DFT results

1. C16H16ClNO2S [P-1, No. 2]: r2SCAN+rVV10 principal component of the electric field gradient at the nitrogen site -7.80 ×10²¹ V/m², (V_xx − V_yy)/V_zz at the N site 0.26, magnitude of C_Q(N) 3.86 MHz, highest ν_NQR(N) 3.14 MHz, principal component of the electric field gradient at the sulfur site -1.46 ×10²¹ V/m², (V_xx − V_yy)/V_zz at the S site 0.11
2. Be3AlH9 [Cc, No. 9]: r2SCAN principal component of the electric field gradient at the aluminum site -0.26 ×10²¹ V/m², (V_xx − V_yy)/V_zz at the Al site 0.63, magnitude of C_Q(Al) 0.932 MHz, highest ν_NQR(Al) 0.262 MHz